Computed values

tetragonal (P42/nmc) Hf0.5Zr0.5O2 co-doped with Al on 3.12% and Ga on 3.12% of the cation sites, with compensating vacancies on 1.56% of the O sites, stress-free, one quasi-random Hf15Zr15AlGaO63 cell
functional: r2SCAN+rVV10
remark: not checked against measurements
calculated band-gap energy (counting any defect levels): 4.7 eV

polar Pca2₁ phase of HfO2 with 3.12 cat.% Sr and compensating vacancies on 1.56% of O sites, clamped to the polar phase's (111) plane at 0% biaxial strain, in its own lowest orientation, one quasi-random Hf31SrO63 cell
functional: r2SCAN+rVV10
remark: not checked against measurements
calculated band-gap energy (counting any defect levels): 4.2 eV